First-principles data

Q: What does transition-state theory on rev-vdW-DF2//r2SCAN+rVV10 give for the reaction GeH4(g) → GeH3* + H* (dissociative adsorption) at the two atoms of one dimer (bare Si and bare Si) on clean Si(001)-2×1, strained by −1.5% in its plane (2.29 nm² cell) (remark: r2SCAN+rVV10 missed its lab check on barriers)?
A: The log₁₀ of the first-order rate constant for reaction from the adsorbed state, in s⁻¹, at 800 °C is 10.4 and the log₁₀ of the first-order rate constant for reaction from the adsorbed state, in s⁻¹, at 1000 °C is 10.6.

Task: estimate the transition-state theory on HSE06-D3(BJ)//r2SCAN+rVV10 result for the reaction O-SiPh(OMe)2* + H2O + H2O → O-SiPh(OH)(OMe)* + MeOH + H2O (co-reactant's ligand exchange; following O-H* + SiPh(OMe)3 → O-SiPh(OMe)2* + MeOH; the grafted Si is bonded to one O of the surface) on α-cristobalite SiO2(101) surface with a single-silanol density of 4.9 nm⁻² (lateral cell area of 1.63 nm²) (remark: r2SCAN+rVV10 missed its lab check on barriers; a higher saddle may lie on the way; the products lie above the transition state).
Answer: log₁₀ of the first-order rate constant for reaction from the adsorbed state, in s⁻¹, at 100 °C -6.5, log₁₀ of the first-order rate constant for reaction from the adsorbed state, in s⁻¹, at 200 °C -2.8, log₁₀ of the first-order rate constant for reaction from the adsorbed state, in s⁻¹, at 300 °C -0.3 and log₁₀ of the first-order rate constant for reaction from the adsorbed state, in s⁻¹, at 400 °C 1.4